First-principles data

| Crystal | Case | Method | Remark | Result |
|---|---|---|---|---|
| Pca21-phase HfO<sub>2</sub> doped with 6.25% La and 6.25% Gd (cation-site basis) and containing 3.12% compensating O vacancies (O-site basis) | cell and ions relaxed to zero stress, single Hf<sub>28</sub>La<sub>2</sub>Gd<sub>2</sub>O<sub>62</sub> SQS cell, single-domain state, 1 along the long axis, 3 along P measured from the fluorite phase | LDA | not checked against measurements | piezoelectric strain coefficient d<sub>33</sub> -1.6 pm/V; piezoelectric strain coefficient d<sub>31</sub> 4.7 pm/V; piezoelectric strain coefficient d<sub>32</sub> -3.6 pm/V; piezoelectric strain coefficient d<sub>15</sub> 4.4 pm/V; piezoelectric strain coefficient d<sub>24</sub> 17.2 pm/V; d<sub>33</sub>,f of a substrate-clamped film along the c axis -1.38 pm/V |
| hexagonal wurtzite Al<sub>0.67</sub>Sc<sub>0.33</sub>N with compensating cation and N vacancies at sublattice site fractions of 2.08% and 2.08% respectively | σ = 0, monodomain, single SQS configuration, Al<sub>31</sub>Sc<sub>16</sub>N<sub>47</sub> | HSE06 | - | piezoelectric strain coefficient d<sub>33</sub> 27.5 pm/V; piezoelectric strain coefficient d<sub>31</sub> -9.4 pm/V; piezoelectric strain coefficient d<sub>15</sub> -2.0 pm/V; d<sub>33</sub>,f of a substrate-clamped film along the c axis 14.61 pm/V |
| Sr/Sn co-substituted wurtzite GaN with cation-site fractions of 4.17% Sr and 4.17% Sn | σ = 0, monodomain, single SQS configuration, Ga<sub>44</sub>Sr<sub>2</sub>Sn<sub>2</sub>N<sub>48</sub> | r2SCAN | the same calculation in r2SCAN+rVV10 missed its lab check | piezoelectric strain coefficient d<sub>33</sub> 3.1 pm/V; piezoelectric strain coefficient d<sub>31</sub> -1.6 pm/V; piezoelectric strain coefficient d<sub>15</sub> -3.5 pm/V; d<sub>33</sub>,f of a substrate-clamped film along the c axis 2.22 pm/V |
| polar orthorhombic (Pca21) ZrO2 with Al on 3.12% of the cation sites and F on 1.56% of the anion sites | stress-free, one quasi-random Zr31AlO63F cell, single domain, axis 1 the long one and 3 along the polarization as counted from fluorite | r2SCAN | not checked against measurements | piezoelectric strain coefficient d<sub>33</sub> -1.7 pm/V; piezoelectric strain coefficient d<sub>31</sub> -5.0 pm/V; piezoelectric strain coefficient d<sub>32</sub> -2.9 pm/V; piezoelectric strain coefficient d<sub>15</sub> -5.0 pm/V; piezoelectric strain coefficient d<sub>24</sub> 8.6 pm/V; d<sub>33</sub>,f of a substrate-clamped film along the c axis -3.91 pm/V |
| Zn/Hf co-substituted wurtzite AlN with cation-site fractions of 16.7% Zn and 16.7% Hf | σ = 0, monodomain, single SQS configuration, Al<sub>32</sub>Zn<sub>8</sub>Hf<sub>8</sub>N<sub>48</sub> | r2SCAN | the same calculation in r2SCAN+rVV10 missed its lab check | piezoelectric strain coefficient d<sub>33</sub> 11.7 pm/V; piezoelectric strain coefficient d<sub>31</sub> -4.4 pm/V; piezoelectric strain coefficient d<sub>15</sub> -2.9 pm/V; d<sub>33</sub>,f of a substrate-clamped film along the c axis 7.64 pm/V |
| Al<sub>0.67</sub>Sc<sub>0.33</sub>N (wurtzite), La content 8.33% of cation sites | σ = 0, monodomain, single SQS configuration, Al<sub>28</sub>Sc<sub>16</sub>La<sub>4</sub>N<sub>48</sub> | r2SCAN | the same calculation in r2SCAN+rVV10 missed its lab check | piezoelectric strain coefficient d<sub>33</sub> 19.1 pm/V; piezoelectric strain coefficient d<sub>31</sub> -7.4 pm/V; piezoelectric strain coefficient d<sub>15</sub> -5.0 pm/V; d<sub>33</sub>,f of a substrate-clamped film along the c axis 10.92 pm/V |
| AlN (wurtzite), In content 25% of cation sites | σ = 0, monodomain, single SQS configuration, Al<sub>36</sub>In<sub>12</sub>N<sub>48</sub> | r2SCAN | the same calculation in r2SCAN+rVV10 missed its lab check | piezoelectric strain coefficient d<sub>33</sub> 5.2 pm/V; piezoelectric strain coefficient d<sub>31</sub> -2.3 pm/V; piezoelectric strain coefficient d<sub>15</sub> -3.6 pm/V; d<sub>33</sub>,f of a substrate-clamped film along the c axis 3.79 pm/V |
| polar orthorhombic (Pca21) HfO2 with Y on 6.25% of the cation sites, Gd on 6.25% of the cation sites and compensating vacancies on 3.12% of the O sites | stress-free, one quasi-random Hf28Y2Gd2O62 cell, single domain, axis 1 the long one and 3 along the polarization as counted from fluorite | LDA | not checked against measurements | piezoelectric strain coefficient d<sub>33</sub> -1.8 pm/V; piezoelectric strain coefficient d<sub>31</sub> 4.5 pm/V; piezoelectric strain coefficient d<sub>32</sub> -3.8 pm/V; piezoelectric strain coefficient d<sub>15</sub> 7.1 pm/V; piezoelectric strain coefficient d<sub>24</sub> 10.3 pm/V; d<sub>33</sub>,f of a substrate-clamped film along the c axis -1.71 pm/V |
| wurtzite Al0.67Sc0.33N with La on 16.7% of the cation sites | stress-free, one quasi-random Al24Sc16La8N48 cell, single domain | LDA | the same calculation in r2SCAN+rVV10 missed its lab check | piezoelectric strain coefficient d<sub>33</sub> 28.4 pm/V; piezoelectric strain coefficient d<sub>31</sub> -12.3 pm/V; piezoelectric strain coefficient d<sub>15</sub> -7.9 pm/V; d<sub>33</sub>,f of a substrate-clamped film along the c axis 12.63 pm/V |
| polar Pca2₁ HfO<sub>2</sub> containing Y on 18.8% of cation sites together with compensating O-site vacancies on 4.69% of O sites | cell and ions relaxed to zero stress, single Hf<sub>26</sub>Y<sub>6</sub>O<sub>61</sub> SQS cell, single-domain state, 1 along the long axis, 3 along P measured from the fluorite phase | r2SCAN+rVV10 | not checked against measurements; the polar phase is strongly distorted | piezoelectric strain coefficient d<sub>33</sub> -0.9 pm/V; piezoelectric strain coefficient d<sub>31</sub> 2.2 pm/V; piezoelectric strain coefficient d<sub>32</sub> -0.5 pm/V; piezoelectric strain coefficient d<sub>15</sub> 4.5 pm/V; piezoelectric strain coefficient d<sub>24</sub> 8.5 pm/V; d<sub>33</sub>,f of a substrate-clamped film along the c axis -0.37 pm/V |
| Ca/Zr co-substituted wurtzite AlN with cation-site fractions of 16.7% Ca and 16.7% Zr | σ = 0, monodomain, single SQS configuration, Al<sub>32</sub>Ca<sub>8</sub>Zr<sub>8</sub>N<sub>48</sub> | PBEsol | the same calculation in r2SCAN+rVV10 missed its lab check | piezoelectric strain coefficient d<sub>33</sub> 17.9 pm/V; piezoelectric strain coefficient d<sub>31</sub> -7.3 pm/V; piezoelectric strain coefficient d<sub>15</sub> -4.5 pm/V; d<sub>33</sub>,f of a substrate-clamped film along the c axis 9.60 pm/V |
| polar Pca2₁ Hf<sub>0.5</sub>Zr<sub>0.5</sub>O<sub>2</sub> containing In on 12.5% of cation sites together with compensating O-site vacancies on 3.12% of O sites | cell and ions relaxed to zero stress, single Hf<sub>14</sub>Zr<sub>14</sub>In<sub>4</sub>O<sub>62</sub> SQS cell, single-domain state, 1 along the long axis, 3 along P measured from the fluorite phase | HSE06 | not checked against measurements; functionals disagree widely | piezoelectric strain coefficient d<sub>33</sub> -0.4 pm/V; d<sub>33</sub>,f of a substrate-clamped film along the c axis -2.04 pm/V |
| Ga- and Ta-codoped o-Hf<sub>0.5</sub>Zr<sub>0.5</sub>O<sub>2</sub> (Pca2₁), Ga at 3.12% and Ta at 3.12% of the cation sublattice | cell and ions relaxed to zero stress, single Hf<sub>15</sub>Zr<sub>15</sub>GaTaO<sub>64</sub> SQS cell, single-domain state, 1 along the long axis, 3 along P measured from the fluorite phase | LDA | not checked against measurements | piezoelectric strain coefficient d<sub>33</sub> -2.9 pm/V; piezoelectric strain coefficient d<sub>31</sub> -2.1 pm/V; piezoelectric strain coefficient d<sub>32</sub> -2.3 pm/V; piezoelectric strain coefficient d<sub>15</sub> -2.4 pm/V; piezoelectric strain coefficient d<sub>24</sub> 8.8 pm/V; d<sub>33</sub>,f of a substrate-clamped film along the c axis -4.37 pm/V |
| Pca2₁ ZrO<sub>2</sub>:N (3.12% anion-site substitution, 1.56% of O sites vacant for charge compensation) | unstressed Zr<sub>32</sub>O<sub>61</sub>N<sub>2</sub> supercell, single-domain, long axis labelled 1, positive 3 along the polarization relative to the fluorite parent phase | r2SCAN | not checked against measurements | piezoelectric strain coefficient d<sub>33</sub> -1.0 pm/V; piezoelectric strain coefficient d<sub>31</sub> -3.0 pm/V; piezoelectric strain coefficient d<sub>32</sub> -2.9 pm/V; piezoelectric strain coefficient d<sub>15</sub> -2.9 pm/V; piezoelectric strain coefficient d<sub>24</sub> 8.7 pm/V; d<sub>33</sub>,f of a substrate-clamped film along the c axis -2.80 pm/V |
| Sr/Ge co-substituted wurtzite GaN with cation-site fractions of 16.7% Sr and 16.7% Ge | σ = 0, monodomain, single SQS configuration, Ga<sub>32</sub>Sr<sub>8</sub>Ge<sub>8</sub>N<sub>48</sub> | PBEsol | the same calculation in r2SCAN+rVV10 missed its lab check; linear only in small strains; functionals disagree widely | piezoelectric strain coefficient d<sub>33</sub> 0.2 pm/V; d<sub>33</sub>,f of a substrate-clamped film along the c axis -0.82 pm/V |
| ZnO (wurtzite), Cd content 4.17% of cation sites | σ = 0, monodomain, single SQS configuration, Zn<sub>46</sub>Cd<sub>2</sub>O<sub>48</sub> | r2SCAN+rVV10 | this method missed its lab check | piezoelectric strain coefficient d<sub>33</sub> 13.5 pm/V; piezoelectric strain coefficient d<sub>31</sub> -6.7 pm/V; piezoelectric strain coefficient d<sub>15</sub> -15.2 pm/V; d<sub>33</sub>,f of a substrate-clamped film along the c axis 6.21 pm/V |
| polar orthorhombic (Pca2_1) Hf<sub>0.5</sub>Zr<sub>0.5</sub>O<sub>2</sub>, Al on 6.25% of cation sites, compensating O vacancies on 1.56% of O sites, uncompensated O vacancies on 1.56% of O sites | cell and ions relaxed to zero stress, single Hf<sub>15</sub>Zr<sub>15</sub>Al<sub>2</sub>O<sub>62</sub> SQS cell, single-domain state, 1 along the long axis, 3 along P measured from the fluorite phase | LDA | not checked against measurements | piezoelectric strain coefficient d<sub>33</sub> -2.5 pm/V; piezoelectric strain coefficient d<sub>31</sub> -1.0 pm/V; piezoelectric strain coefficient d<sub>32</sub> -1.8 pm/V; piezoelectric strain coefficient d<sub>15</sub> -2.7 pm/V; piezoelectric strain coefficient d<sub>24</sub> 12.2 pm/V; d<sub>33</sub>,f of a substrate-clamped film along the c axis -3.45 pm/V |
| GaN (wurtzite), In content 41.7% of cation sites | σ = 0, monodomain, single SQS configuration, Ga<sub>28</sub>In<sub>20</sub>N<sub>48</sub> | LDA | the same calculation in r2SCAN+rVV10 missed its lab check | piezoelectric strain coefficient d<sub>33</sub> 4.7 pm/V; piezoelectric strain coefficient d<sub>31</sub> -2.4 pm/V; piezoelectric strain coefficient d<sub>15</sub> -5.3 pm/V; d<sub>33</sub>,f of a substrate-clamped film along the c axis 3.15 pm/V |
| wurtzite GaN carrying Zn on the cation sublattice at 8.33% site occupancy and O on the anion sublattice at 8.33% site occupancy | σ = 0, monodomain, single SQS configuration, Ga<sub>44</sub>Zn<sub>4</sub>N<sub>44</sub>O<sub>4</sub> | r2SCAN | the same calculation in r2SCAN+rVV10 missed its lab check | piezoelectric strain coefficient d<sub>33</sub> 2.7 pm/V; piezoelectric strain coefficient d<sub>31</sub> -1.4 pm/V; piezoelectric strain coefficient d<sub>15</sub> -3.2 pm/V; d<sub>33</sub>,f of a substrate-clamped film along the c axis 1.99 pm/V |
| polar Pca2₁ Hf<sub>0.5</sub>Zr<sub>0.5</sub>O<sub>2</sub> containing Ni on 6.25% of cation sites together with compensating O-site vacancies on 3.12% of O sites | cell and ions relaxed to zero stress, single Hf<sub>15</sub>Zr<sub>15</sub>Ni<sub>2</sub>O<sub>62</sub> SQS cell, single-domain state, 1 along the long axis, 3 along P measured from the fluorite phase | LDA | not checked against measurements; the gap is narrow, which makes responses unsure | piezoelectric strain coefficient d<sub>33</sub> -1.8 pm/V; piezoelectric strain coefficient d<sub>31</sub> 0.7 pm/V; piezoelectric strain coefficient d<sub>32</sub> -2.5 pm/V; piezoelectric strain coefficient d<sub>15</sub> 0.5 pm/V; piezoelectric strain coefficient d<sub>24</sub> 10.2 pm/V; d<sub>33</sub>,f of a substrate-clamped film along the c axis -2.47 pm/V |
| Zn/Si co-substituted wurtzite Al<sub>0.75</sub>Sc<sub>0.25</sub>N with cation-site fractions of 8.33% Zn and 8.33% Si | σ = 0, monodomain, single SQS configuration, Al<sub>28</sub>Sc<sub>12</sub>Si<sub>4</sub>Zn<sub>4</sub>N<sub>48</sub> | r2SCAN+rVV10 | this method missed its lab check | piezoelectric strain coefficient d<sub>33</sub> 13.3 pm/V; piezoelectric strain coefficient d<sub>31</sub> -5.1 pm/V; piezoelectric strain coefficient d<sub>15</sub> -3.0 pm/V; d<sub>33</sub>,f of a substrate-clamped film along the c axis 8.32 pm/V |
| Ca/Ti co-substituted wurtzite GaN with cation-site fractions of 4.17% Ca and 4.17% Ti | σ = 0, monodomain, single SQS configuration, Ga<sub>44</sub>Ca<sub>2</sub>Ti<sub>2</sub>N<sub>48</sub> | PBEsol | the same calculation in r2SCAN+rVV10 missed its lab check | piezoelectric strain coefficient d<sub>33</sub> 3.6 pm/V; piezoelectric strain coefficient d<sub>31</sub> -1.7 pm/V; piezoelectric strain coefficient d<sub>15</sub> -3.4 pm/V; d<sub>33</sub>,f of a substrate-clamped film along the c axis 2.52 pm/V |
| polar orthorhombic (Pca21) HfO<sub>2</sub> with Zr on 25% of the cation sites | cell and ions relaxed to zero stress, single Hf<sub>24</sub>Zr<sub>8</sub>O<sub>64</sub> SQS cell, single-domain state, 1 along the long axis, 3 along P measured from the fluorite phase | r2SCAN | not checked against measurements | piezoelectric strain coefficient d<sub>33</sub> -1.7 pm/V; piezoelectric strain coefficient d<sub>31</sub> -3.6 pm/V; piezoelectric strain coefficient d<sub>32</sub> -2.0 pm/V; piezoelectric strain coefficient d<sub>15</sub> -3.2 pm/V; piezoelectric strain coefficient d<sub>24</sub> 6.9 pm/V; d<sub>33</sub>,f of a substrate-clamped film along the c axis -3.28 pm/V |
| polar Pca2₁ HfO<sub>2</sub> containing Fe on 6.25% of cation sites together with compensating O-site vacancies on 1.56% of O sites | cell and ions relaxed to zero stress, single Hf<sub>30</sub>Fe<sub>2</sub>O<sub>63</sub> SQS cell, single-domain state, 1 along the long axis, 3 along P measured from the fluorite phase | PBEsol | not checked against measurements | piezoelectric strain coefficient d<sub>33</sub> -2.4 pm/V; piezoelectric strain coefficient d<sub>31</sub> -5.3 pm/V; piezoelectric strain coefficient d<sub>32</sub> -2.3 pm/V; piezoelectric strain coefficient d<sub>15</sub> -4.4 pm/V; piezoelectric strain coefficient d<sub>24</sub> 7.4 pm/V; d<sub>33</sub>,f of a substrate-clamped film along the c axis -4.49 pm/V |